[scalar-relativistic r2SCAN] single gas-phase pair of neutral Mn and Hg atoms, best candidate found for the electronic ground state: HOMO energy at 2.2 Å = -3.76 eV, HOMO energy at 2.4 Å = -3.88 eV, HOMO energy at 2.6 Å = -4.01 eV, HOMO energy at 2.8 Å = -4.13 eV
[scalar-relativistic r2SCAN] single gas-phase pair of neutral V and Y atoms, best candidate found for the electronic ground state: HOMO energy at 2 Å = -3.43 eV, HOMO energy at 2.2 Å = -2.89 eV
[scalar-relativistic r2SCAN] an isolated pair of neutral Fe and Ga atoms, lowest electronic state found: HOMO energy at 2 Å = -4.19 eV, HOMO energy at 2.2 Å = -4.34 eV
[scalar-relativistic r2SCAN] single gas-phase pair of neutral Se and Re atoms, best candidate found for the electronic ground state: HOMO energy at 0.8 Å = -3.44 eV, HOMO energy at 0.9 Å = -3.60 eV, HOMO energy at 1 Å = -3.63 eV, HOMO energy at 1.1 Å = -4.06 eV, HOMO energy at 1.2 Å = -4.83 eV, HOMO energy at 1.3 Å = -4.96 eV
[scalar-relativistic r2SCAN] single gas-phase pair of neutral Sb and Tl atoms, best candidate found for the electronic ground state: HOMO energy at 0.9 Å = -1.96 eV, HOMO energy at 1 Å = -3.14 eV, HOMO energy at 1.1 Å = -5.72 eV, HOMO energy at 1.2 Å = -7.00 eV, HOMO energy at 1.3 Å = -6.56 eV, HOMO energy at 1.4 Å = -6.26 eV
[scalar-relativistic r2SCAN] single gas-phase pair of neutral Ne and Rh atoms, best candidate found for the electronic ground state: HOMO energy at 1.8 Å = -3.95 eV, HOMO energy at 2 Å = -4.25 eV, HOMO energy at 2.2 Å = -4.47 eV, HOMO energy at 2.4 Å = -4.62 eV, HOMO energy at 2.6 Å = -4.73 eV, HOMO energy at 2.8 Å = -4.80 eV
[scalar-relativistic r2SCAN] single gas-phase pair of neutral Rh and Lu atoms, best candidate found for the electronic ground state: HOMO energy at 0.8 Å = -2.64 eV, HOMO energy at 0.9 Å = -3.11 eV, HOMO energy at 1 Å = -3.14 eV, HOMO energy at 1.1 Å = -3.18 eV, HOMO energy at 1.2 Å = -3.26 eV, HOMO energy at 1.3 Å = -3.38 eV
[scalar-relativistic r2SCAN] single gas-phase pair of neutral Si and Te atoms, best candidate found for the electronic ground state: HOMO energy at 1.2 Å = -3.87 eV, HOMO energy at 1.3 Å = -4.25 eV, HOMO energy at 1.4 Å = -4.65 eV, HOMO energy at 1.5 Å = -5.03 eV, HOMO energy at 1.6 Å = -5.37 eV, HOMO energy at 1.8 Å = -5.91 eV
[scalar-relativistic r2SCAN] single gas-phase pair of neutral Se and Lu atoms, best candidate found for the electronic ground state: HOMO energy at 0.35 Å = -5.69 eV, HOMO energy at 0.4 Å = -4.60 eV, HOMO energy at 0.45 Å = -4.18 eV, HOMO energy at 0.5 Å = -4.20 eV, HOMO energy at 0.6 Å = -5.32 eV, HOMO energy at 0.7 Å = -4.37 eV
[scalar-relativistic r2SCAN] an isolated pair of neutral Mn and Tc atoms, lowest electronic state found: HOMO energy at 0.6 Å = -3.27 eV, HOMO energy at 0.7 Å = -3.97 eV, HOMO energy at 0.8 Å = -4.04 eV, HOMO energy at 0.9 Å = -4.20 eV, HOMO energy at 1 Å = -3.44 eV, HOMO energy at 1.1 Å = -3.42 eV
[scalar-relativistic r2SCAN] system of two uncharged Na atoms in free space, best candidate found for the electronic ground state: HOMO energy at 0.35 Å = -5.92 eV, HOMO energy at 0.4 Å = -5.78 eV, HOMO energy at 0.45 Å = -5.75 eV, HOMO energy at 0.5 Å = -5.47 eV, HOMO energy at 0.6 Å = -4.83 eV, HOMO energy at 0.7 Å = -4.07 eV
[scalar-relativistic r2SCAN] single gas-phase pair of neutral Si and La atoms, best candidate found for the electronic ground state: HOMO energy at 0.6 Å = -3.46 eV, HOMO energy at 0.7 Å = -4.24 eV, HOMO energy at 0.8 Å = -4.22 eV, HOMO energy at 0.9 Å = -4.07 eV, HOMO energy at 1 Å = -3.23 eV, HOMO energy at 1.1 Å = -3.72 eV
[scalar-relativistic r2SCAN] single gas-phase pair of neutral Al and Rh atoms, best candidate found for the electronic ground state: HOMO energy at 1.8 Å = -3.72 eV, HOMO energy at 2 Å = -3.69 eV
[scalar-relativistic r2SCAN] single gas-phase pair of neutral Ne and Cu atoms, best candidate found for the electronic ground state: HOMO energy at 0.45 Å = -3.82 eV, HOMO energy at 0.5 Å = -3.48 eV, HOMO energy at 0.6 Å = -3.02 eV, HOMO energy at 0.7 Å = -2.68 eV, HOMO energy at 0.8 Å = -2.11 eV, HOMO energy at 0.9 Å = -2.27 eV
[scalar-relativistic r2SCAN] single gas-phase pair of neutral Mg and Y atoms, best candidate found for the electronic ground state: HOMO energy at 3 Å = -3.53 eV
[scalar-relativistic r2SCAN] an isolated pair of neutral Ar and Sr atoms, lowest electronic state found: HOMO energy at 0.25 Å = -3.83 eV, HOMO energy at 0.3 Å = -3.63 eV, HOMO energy at 0.35 Å = -3.41 eV, HOMO energy at 0.4 Å = -2.97 eV, HOMO energy at 0.45 Å = -5.58 eV, HOMO energy at 0.5 Å = -5.21 eV
[scalar-relativistic r2SCAN] single gas-phase pair of neutral Mg and Tc atoms, best candidate found for the electronic ground state: HOMO energy at 1.1 Å = -4.02 eV, HOMO energy at 1.2 Å = -3.81 eV, HOMO energy at 1.3 Å = -3.57 eV, HOMO energy at 1.4 Å = -3.86 eV, HOMO energy at 1.5 Å = -4.33 eV, HOMO energy at 1.6 Å = -4.55 eV
[scalar-relativistic r2SCAN] an isolated pair of neutral Pd and Hg atoms, lowest electronic state found: HOMO energy at 1.5 Å = -4.26 eV, HOMO energy at 1.6 Å = -4.25 eV, HOMO energy at 1.8 Å = -4.43 eV, HOMO energy at 2 Å = -4.55 eV, HOMO energy at 2.2 Å = -4.55 eV, HOMO energy at 2.4 Å = -4.49 eV
[scalar-relativistic r2SCAN] single gas-phase pair of neutral Y and I atoms, best candidate found for the electronic ground state: HOMO energy at 0.8 Å = -3.54 eV, HOMO energy at 0.9 Å = -3.31 eV, HOMO energy at 1 Å = -2.95 eV, HOMO energy at 1.1 Å = -2.53 eV, HOMO energy at 1.2 Å = -3.29 eV, HOMO energy at 1.3 Å = -3.20 eV
[scalar-relativistic r2SCAN] single gas-phase pair of neutral Ne and Y atoms, best candidate found for the electronic ground state: HOMO energy at 1.8 Å = -2.99 eV, HOMO energy at 2 Å = -3.10 eV, HOMO energy at 2.2 Å = -2.85 eV, HOMO energy at 2.4 Å = -2.97 eV, HOMO energy at 2.6 Å = -3.06 eV, HOMO energy at 2.8 Å = -3.11 eV
[scalar-relativistic r2SCAN] an isolated pair of neutral Mg and As atoms, lowest electronic state found: HOMO energy at 0.5 Å = -4.58 eV, HOMO energy at 0.6 Å = -6.42 eV, HOMO energy at 0.7 Å = -6.04 eV, HOMO energy at 0.8 Å = -6.06 eV, HOMO energy at 0.9 Å = -6.07 eV, HOMO energy at 1 Å = -6.05 eV
[scalar-relativistic r2SCAN] single gas-phase pair of neutral Ne and Sc atoms, best candidate found for the electronic ground state: HOMO energy at 2.6 Å = -3.52 eV, HOMO energy at 2.8 Å = -3.57 eV, HOMO energy at 3 Å = -3.61 eV, HOMO energy at 3.25 Å = -3.64 eV
[scalar-relativistic r2SCAN] an isolated pair of neutral As and Y atoms, lowest electronic state found: HOMO energy at 1.3 Å = -3.37 eV, HOMO energy at 1.4 Å = -2.96 eV, HOMO energy at 1.5 Å = -3.30 eV, HOMO energy at 1.6 Å = -3.68 eV, HOMO energy at 1.8 Å = -3.70 eV, HOMO energy at 2 Å = -3.86 eV
[scalar-relativistic r2SCAN] single gas-phase pair of neutral B and Mg atoms, best candidate found for the electronic ground state: HOMO energy at 0.7 Å = -4.88 eV, HOMO energy at 0.8 Å = -4.79 eV, HOMO energy at 0.9 Å = -4.77 eV, HOMO energy at 1 Å = -4.77 eV, HOMO energy at 1.1 Å = -4.78 eV, HOMO energy at 1.2 Å = -4.83 eV